Calculations on TiTa₃W₄ (Immm, No. 71) with r²SCAN yield a principal component of the electric field gradient at the titanium site of -1.04 ×10²¹ V/m², an electric field gradient asymmetry η at the titanium nucleus of 0.00, a magnitude of the Ti quadrupole coupling constant of 6.22 MHz and a max. NQR freq. (Ti) of 1.33 MHz.

With r²SCAN, we obtain for SrIrGe (P-6m2) a principal component of the electric field gradient at the strontium site of -6.44 ×10²¹ V/m², an electric field gradient asymmetry η at the strontium nucleus of 0.00, a magnitude of the Sr quadrupole coupling constant of 47.5 MHz, a max. NQR freq. (Sr) of 7.92 MHz, a principal component of the electric field gradient at the germanium site of 11.9 ×10²¹ V/m² and an electric field gradient asymmetry η at the germanium nucleus of 0.00.

Calculations on Ti₂VGa₃ (Immm, No. 71) with r²SCAN yield a principal component of the electric field gradient at the titanium site of 2.31 ×10²¹ V/m², an electric field gradient asymmetry η at the titanium nucleus of 0.13, a magnitude of the Ti quadrupole coupling constant of 13.8 MHz, a max. NQR freq. (Ti) of 2.95 MHz, a principal component of the electric field gradient at the vanadium site of -5.36 ×10²¹ V/m² and an electric field gradient asymmetry η at the vanadium nucleus of 0.32.

With r²SCAN, we obtain for Y₂Co₃Ru₃B₄ (P2/m, No. 10) a principal component of the electric field gradient at the yttrium site of 11.7 ×10²¹ V/m² and an electric field gradient asymmetry η at the yttrium nucleus of 0.46.